First-principles data

Q: What does PBEsol on HSE06 geometries give for interstitial H (charge +1; 1.0 Å into the amorphous InGaZnO4 from the interface; nearest its centre are H at 0.0 Å, O at 1.0 Å and O at 2.0 Å) in a stack of HfO2 on InGaZnO4 (both amorphous) (remark: atoms' shifts narrowly missed their lab check; one small model of the interface)?
A: The defect-induced O 1s core-level binding-energy shift without final-state effects, for an individual atom 3.3 Å from the defect centre is 0.13 eV, the defect-induced O 1s core-level binding-energy shift without final-state effects, for an individual atom 3.5 Å from the defect centre is 0.27 eV and the defect-induced Zn 2p core-level binding-energy shift without final-state effects, for an individual atom 3.5 Å from the defect centre is 0.03 eV.

Task: estimate the r2SCAN+rVV10 result for the ligand transfer F* + Al(C2H5)3 → C2H5* + AlF(C2H5)2, which hands C2H5 to a top Al atom (originally bonded to 3 O and 3 F) on surface-fluorinated α-Al2O3(0001), 15.3 F nm⁻² (1.37 nm² slab cell).
Answer: change in zero-point energy from the adsorbed state to the transition state -0.02 eV, zero-point contribution to the energy of the transition state above the separated reactants -0.02 eV and zero-point correction to the adsorption energy before reaction 0 eV

Q: What does HSE06 ΔSCF give for a Zr atom (bonded to 6 O at 2.07 to 2.33 Å; 2.1 Å from the defect's centre; 4.0 Å into the orthorhombic Hf0.5Zr0.5O2 from the interface) at an O vacancy (charge 0; 4.5 Å into the orthorhombic Hf0.5Zr0.5O2 from the interface) in a stack of o-Hf0.5Zr0.5O2(100) on a-SiO2 (remark: atoms' shifts narrowly missed their lab check; one small model of the interface; the alloy is an ordered stand-in)?
A: The Zr 3d core-level binding-energy shift relative to the mean line inside the defect-free orthorhombic Hf0.5Zr0.5O2 is -1.14 eV.

Q: What does LDA give for a perovskite-type SrTiO3/CaTiO3 superlattice with (001) interfaces (3 and 1 cation planes in turn, stress-free, space group Pmc21, pseudocubic axes a ≤ b, single domain at 0 K and fixed strain) (remark: the same calculation in r2SCAN+rVV10 missed its lab check; functionals disagree over twofold along one direction; the cell is polar, so this may be a frozen ferroelectric's response; omits the quantum motion that keeps real SrTiO3 non-polar)?
A: The avg. static dielectric constant κ is 176, the static dielectric constant along the stacking direction is 248, the εs along a is 140, the static dielectric constant along b is 140 and the c-axis static dielectric constant is 248.